First-principles data

Calculations on SFMO [C2/m] with r²SCAN+U yield a states at the Fermi level of 0.10 per eV per atom. Calculations on CuHgPdO4 [Imma] with r2SCAN yield an electron density of states mass of 0.45 m_e, an effective density of conduction states at 300 K of 7.5e+18 per cm³, a distance to the next conduction band of its spin of 0.34 eV, a hole mass of 4.5 m_e, a hole density of states mass of 5.6 m_e and an effective density of valence states at 300 K of 3.3e+20 per cm³.